{"compound": "Cs3BAs2", "space_group": "#15", "method": "HSE06", "calculated energy band gap [eV]": 2.15, "expt.": "Cs3BAs2 (monoclinic): band gap = 1.8 eV (single crystal)"}
{"compound": "Pt4AuCu", "space_group": "P4/mmm", "system": "(101) surface, 10.7 Å film", "method": "HSE06", "calculated energy band gap [eV]": 0.00}